First-principles data

ωB97M-V//ωB97X-D3(BJ) run on the gas-phase dissociation Mo(C2Me2)(CO)5⁺ → Mo(C2Me2)(CO)4 + CO⁺, C2Me2: 2-butyne (remark: not checked against measurements) finished: dissociation energy at 0 K = 8.12 eV
GGA-PBEsol run on NiSi2 (Fm-3m), Ni-Si divacancy (remark: not checked against measurements; which defect holds an off-stoichiometry is unsure) finished: binding energy (positive if they attract) (Si vacancy and Ni vacancy) = 0.08 eV
r2SCAN meta-GGA run on β-Ga2O3 (C2/m), C on O's site next to N on O's site, charge +1, at a 3-fold site of O, C1 symmetry, atom: the defect's N, with 1 C and 2 Ga as neighbours finished: single-atom (Einstein) wavenumber (stiffest axis, with all other atoms held) = 1028 cm-1, single-atom (Einstein) wavenumber (middle axis, with all other atoms held) = 672 cm-1, single-atom (Einstein) wavenumber (softest axis, with all other atoms held) = 412 cm-1
HSE06-D3(BJ)//r²SCAN+rVV10 run on α-AlF3(01-12) at its sixfold site, reaction Al* + 3 F* + SiCl4(g) → Al vacancy + AlF2Cl(g) + SiFCl3(g) at a top Al atom (originally bonded to 6 F), 1.92 nm² cell (remark: r2SCAN+rVV10 missed its lab check on which materials etch) finished: overall reaction energy per atom removed = 5.02 eV
HSE06 on r²SCAN geometries run on amorphous In-Zn-O with In:Zn = 1:2, O atom (neighbours Zn at 1.97 Å (which has 4 O), Zn at 2.06 Å (5 O), In at 2.17 Å (6 O), Zn at 2.41 Å (4 O); 2.59 Å from the defect) at an O vacancy with one H 2.6 Å away (charge -1; as H on metal; the missing O was bonded to 2 In and 1 Zn; the metals nearest to the vacant site are Zn at 1.7 Å, In at 1.7 Å, In at 1.9 Å, In at 3.2 Å and Zn at 3.7 Å) (remark: such values missed their lab check; a learned potential made the glass; metals trap two of the electrons, and in HSE06 such forms are almost never as stable as charge +1) finished: quadrupole coupling C_Q of ¹⁷O = -3.27 MHz, field-gradient asymmetry η = 0.82
rev-vdW-DF2 run on Si(110) surface with all other sites capped by H, band of the antisymmetric Si-H stretch of SiH3 bonded to Si (one mode per cell) at the reacting site after the step Si2H6(g) → Si2H5* + H* (at two bonded surface atoms (bare Si and bare Ge)), lateral cell size 1.3 nm² (remark: the product may have lower forms) finished: harmonic wavenumber = 2156 cm-1
binary-encounter-Bethe (BEB) theory on G0W0 levels//ωB97X-D3(BJ) run on gaseous SiClBr, name: bromochlorosilylene (remark: this method missed its lab check) finished: peak total electron-impact ionization cross section = 11.2 Å²
ωB97X-D3(BJ) run on transition state of the gas-phase protolysis InCp + CH3OH → In(CH3O) + CpH, singlet PES finished: In-C distance (breaking bond) = 2.84 Å, In-C Mayer bond order (breaking bond) = 0.51, H-O distance (breaking bond) = 1.33 Å, H-O Mayer bond order (breaking bond) = 0.32, In-O distance (forming bond) = 2.16 Å, In-O Mayer bond order (forming bond) = 0.50
DFT-LDA run on NaCl-type MgO with 8 Zn substituted for Mg per 16 formula units, single stress-free SQS cell, P1, axes apc ≤ bpc ≤ cpc (remark: not checked against measurements; includes local shifts around the defects) finished: mean polar displacement of Mg along a = 0.000 Å, mean polar displacement of Mg along b = 0.000 Å, mean polar displacement of Mg along c = 0.000 Å, ionic polarization from formal charges = 0.1 μC/cm²
binary-encounter-Bethe (BEB) theory on G0W0 levels//ωB97X-D3(BJ) run on gaseous InO(OH), name: hydroxooxoindium (remark: not checked against measurements) finished: electron-impact ionization rate coefficient (Maxwellian electrons, kT = 2 eV) = 2.5e-16 m³/s, electron-impact ionization rate coefficient (Maxwellian electrons, kT = 3 eV) = 1.9e-15 m³/s, electron-impact ionization rate coefficient (Maxwellian electrons, kT = 5 eV) = 1.1e-14 m³/s, electron-impact ionization rate coefficient (Maxwellian electrons, kT = 10 eV) = 5.5e-14 m³/s
DD-r²SCAN run on c-BN, Mg substituting for B adjacent to Be substituting for B, most stable geometry for each charge state (remark: not checked against measurements) finished: lowest principal value of the elastic dipole (positive if it expands the crystal) (charge -1, Fermi level at the valence band top) = 24.1 eV, middle principal value of the elastic dipole (positive if it expands the crystal) (charge -1, Fermi level at the valence band top) = 35.6 eV, highest principal value of the elastic dipole (positive if it expands the crystal) (charge -1, Fermi level at the valence band top) = 35.7 eV
RPBE on r²SCAN geometries run on reconstructed F-terminated a-SiO2 surface, one impact of a neutral 50 eV Ar atom, 0 K slab, normal-incidence trajectory whose line lies 0.81 Å from F at the top and 1.47 Å from Si 1.3 Å under the top, taken at the projectile's force maximum (remark: not checked against measurements; one trajectory, not a mean; a learned potential made the glass) finished: potential energy (relative to the slab at rest and the projectile far away) = 14.16 eV
DFT-LDA run on zincblende Al0.67Sc0.33N containing substitutional Zn (4.17 at.%, cation basis) and O (4.17 at.%, anion basis), stress-free, Al30Sc16Zn2N46O2 SQS supercell, one configuration (remark: not checked against measurements) finished: lattice constant a = 4.500 Å
optB88-vdW//rev-vdW-DF2 run on the reaction Zr(cyclo[C(CH2)CHCHCHCH])* → Zr* + cyclo[C(CH2)CHCHCHCH]* on Al-terminated D023-ZrAl3(110) (remark: the same calculation in rev-vdW-DF2 missed its lab check; a much lower path may exist) finished: activation barrier from the adsorbed reactant = 2.48 eV
HISS run on regular C-C bond with added H and OH near the interface of SiO2 on the polar faces of 4H-SiC (model 4), depth 1.1 Å in the 4H-SiC, SiO2 on Si-face (0001), interface 1 (remark: one site in one model; shallow levels aren't counted; a lower structure may be missing; the passivant doesn't stay bonded at the defect; the defect moves or rebonds away from this site; a nearby site is lower; a lower state of another sort isn't counted; its depth differs with its charge) finished: stable charge with the Fermi level at the VBM of 4H-SiC = 2 e, stable charge with the Fermi level at the CBM of 4H-SiC = -2 e
optB86b-vdW on r²SCAN geometries run on MoC (P-6m2), vacancy-mediated migration of Cd, replacing molybdenum, with a molybdenum-site vacancy as its partner (remark: the same calculation in r2SCAN missed its lab check) finished: activation energy of diffusion at a fixed vacancy concentration = 2.77 eV
r²SCAN+rVV10 run on polar o-HfO2 co-doped on the cation sublattice with Al (6.25%) and Nb (6.25%), lattice-matched to the polar phase's (001) plane under +2% biaxial strain, own minimum-energy orientation, cation disorder from a single Hf28Al2Nb2O64 SQS (remark: not checked against measurements) finished: energy relative to the monoclinic film = 57.9 meV per formula unit
HSE06 ΔSCF run on SiO2/Si0.75Ge0.25(001) stack with the Si0.75Ge0.25 coherently strained to silicon, Si atom (bonded to 3 Si at 2.32 to 2.36 Å and 1 Ge at 2.39 Å; 3.9 Å from the defect's centre; 6.3 Å into the Si0.75Ge0.25 from the interface) at a Ge vacancy (charge -1; spin moment 1 μB; 6.3 Å into the Si0.75Ge0.25 from the interface) in a stack (remark: atoms' shifts narrowly missed their lab check; one small model of the interface; the alloy is an ordered stand-in; the mean of any spin-split line; the frozen core made Si's shifts 12% too large in test molecules) finished: core-level Si 2p binding-energy shift (relative to the mean line inside the Si0.75Ge0.25 without the defect) = -0.61 eV
r²SCAN+rVV10 run on pristine Ru(0001), band of the in-plane vibration of H bonded to three Ru (mixed with the up-and-down vibration of H bonded to three Ru; the higher in wavenumber of 2 such; 3 modes per cell) at the reacting site before the step SiH2* → SiH* + H* (earlier: SiH4 dissociates at its bond to H, then the fragment gives H to the face), lateral cell size 1.0 nm² (remark: one H had left the Si atom beforehand, which the equation doesn't show) finished: share of the named motion in the band = 76 %
r2SCAN meta-GGA run on a Ga vacancy near the interface of pseudomorphic Al0.5Ga0.5N on GaN(0001), 6.2 Å into the GaN from interface 1, the Ga face, (0001), of GaN against Al0.5Ga0.5N, at a site bonded to 4 N (remark: one site in one model; one charge is only metastable; the defect moves or rebonds away from this site; the same calculation in HSE06 missed its lab check) finished: transition level above valence band of GaN (+4/+3) = -0.42 eV
PBE0-D3(BJ)//ωB97X-D3(BJ) run on the gas-phase protolysis Al(CH3CH(CH3)O)(CH3)Cl + HCl → Al(CH3CH(CH3)O)Cl2 + CH4 finished: reaction enthalpy at 298 K = -141.4 kJ/mol
LAK on r²SCAN geometries run on amorphous In-Ga oxide (In:Ga = 1:1), O atom (bonded to 1 In and 2 Ga; 3.41 Å from the defect) at an O vacancy (charge 0; the missing O was bonded to 3 Ga; nearest metals Ga at 1.4 Å, Ga at 1.9 Å, Ga at 2.3 Å, In at 3.4 Å and Ga at 3.7 Å) (remark: such values missed their lab check; a learned potential made the glass) finished: quadrupole coupling C_Q of ¹⁷O = 5.54 MHz
r²SCAN on r²SCAN+rVV10 geometries run on amorphous GeSe network, one H2O molecule, at the minimum-energy site of one simulation cell, centre 2.63 Å from the closest atom of the guest-free glass, closest contact H···Se = 2.17 Å (remark: not checked against measurements; a learned potential made the glass) finished: solution energy (from the free gas, negative if bound) = -0.28 eV
r²SCAN+rVV10 run on perovskite BaZrO3 with 1 Mg_Zr and 1 W_Zr substitutions in 8 formula units, most stable configuration found, cell and ions fully relaxed, C2/m symmetry (remark: not checked against measurements; its symmetry isn't settled) finished: mean bond length of Mg = 2.122 Å, shortest bond of Mg = 2.080 Å, effective coordination number of Mg = 5.6, largest displacement of Mg from its ideal site = 0.00 Å, largest displacement of O from its ideal site = 0.20 Å